Crystal	System	Theory	Remark	log10 θeq of the intact molecule at 250 °C, neglecting reactions
bare Cu(111)	bis(2,4-dimethylpentadienyl)ruthenium adsorbed on a full inhibitor layer of butanethiol (bound by BuSH → C4H9S* + ½ H2; 6.1 per nm²), 1.48 nm² cell, gas at 10 Pa	transition-state theory on rev-vdW-DF2//r2SCAN+rVV10	not checked against measurements; with estimated vibrations	-12.3